DFT results

When the (100) TiTa2NbC4 surface in I-4m2, tetragonal (11.0 Å film) is calculated with r2SCAN, the average distance from each atom to its closest neighbor is 2.152 Å, the extent of the slab's atomic coordinates along the surface normal is 9.004 Å and the min. internuclear distance is 2.066 Å.

When the (110) niobium mononitride surface in I4_1md, tetragonal (7.1 Å film) is calculated with r2SCAN, the average distance from each atom to its closest neighbor is 2.135 Å, the extent of the slab's atomic coordinates along the surface normal is 6.045 Å and the min. internuclear distance is 2.100 Å.

When a slab model of the (001) surface of molybdenum (about 8 Å thick, with W for the outermost Mo) is calculated with PBEsol, the average distance from each atom to its closest neighbor is 2.490 Å, the thickness t measured between outermost atomic centres is 7.129 Å and the minimum distance d_min from a substitution site to any atom in the rest of the slab is 2.322 Å.

When the (110) surface of HgPb2Br4 in C2/m (4.2 Å film) is calculated with r2SCAN, the average distance from each atom to its closest neighbor is 2.866 Å, the extent of the slab's atomic coordinates along the surface normal is 3.525 Å and the min. internuclear distance is 2.762 Å.

We ran HSE06 on the (001) Ba4GeBr4 surface in C2/m, monoclinic (10.0 Å film) and found that its average distance from each atom to its closest neighbor is 3.243 Å, its extent of the slab's atomic coordinates along the surface normal is 7.955 Å and its min. internuclear distance is 3.142 Å.

We ran r2SCAN on the (001) V2Pt surface in Fmmm, orthorhombic (17.6 Å film) and found that its average distance from each atom to its closest neighbor is 2.653 Å, its extent of the slab's atomic coordinates along the surface normal is 15.77 Å and its min. internuclear distance is 2.653 Å.

We ran r2SCAN on the (110) surface of Rh2CoAl in Fm-3m (4.2 Å film) and found that its average distance from each atom to its closest neighbor is 2.485 Å, its extent of the slab's atomic coordinates along the surface normal is 2.181 Å and its min. internuclear distance is 2.473 Å.

When the (010) Fr2Zn2Te3 surface in C2/m, monoclinic (11.2 Å film) is calculated with HSE06, the average distance from each atom to its closest neighbor is 2.922 Å, the extent of the slab's atomic coordinates along the surface normal is 10.30 Å and the min. internuclear distance is 2.572 Å.

We ran r2SCAN on the (010) surface of Rh5Cu in C2/m (7.5 Å film) and found that its average distance from each atom to its closest neighbor is 2.598 Å, its extent of the slab's atomic coordinates along the surface normal is 5.565 Å and its min. internuclear distance is 2.589 Å.

We ran PBEsol on the (010) Sr5N2S2 surface in C2/m, monoclinic (7.3 Å film) and found that its average distance from each atom to its closest neighbor is 2.599 Å, its extent of the slab's atomic coordinates along the surface normal is 4.847 Å and its min. internuclear distance is 2.439 Å.

When the (100) KInTe2 surface in I4/mcm, tetragonal (17.1 Å film) is calculated with HSE06, the average distance from each atom to its closest neighbor is 3.030 Å, the extent of the slab's atomic coordinates along the surface normal is 16.25 Å and the min. internuclear distance is 2.809 Å.

When a slab model of the (11-20) surface of YHfP2 (about 8 Å thick (on the ordered crystal's own axes), with Er for the outermost Y) is calculated with PBEsol, the average distance from each atom to its closest neighbor is 2.565 Å, the thickness t measured between outermost atomic centres is 5.946 Å and the minimum distance d_min from a substitution site to any atom in the rest of the slab is 2.731 Å.

We ran r2SCAN on the (10-10) Cs2BiF6 surface in P-3m1, trigonal (11.2 Å film) and found that its average distance from each atom to its closest neighbor is 2.331 Å, its extent of the slab's atomic coordinates along the surface normal is 9.074 Å and its min. internuclear distance is 2.109 Å.

We ran PBEsol on a (100) film of LaAg2Zn2 (about 8 Å thick (on the ordered crystal's own axes), with Au for the outermost Ag) and found that its average distance from each atom to its closest neighbor is 2.665 Å, its thickness t measured between outermost atomic centres is 6.644 Å and its minimum distance d_min from a substitution site to any atom in the rest of the slab is 2.574 Å.

We ran r2SCAN on the (110) surface of ScZrNi2 in Fm-3m (6.7 Å film) and found that its average distance from each atom to its closest neighbor is 2.634 Å, its extent of the slab's atomic coordinates along the surface normal is 4.690 Å and its min. internuclear distance is 2.518 Å.

When a two-dimensional structure of PoSbBr in P3m1, trigonal (3 layers) is calculated with r2SCAN+D3(BJ), the average distance from each atom to its closest neighbor is 3.038 Å, the thickness t measured between outermost atomic centres is 16.75 Å and the avg. interlayer spacing is 6.600 Å.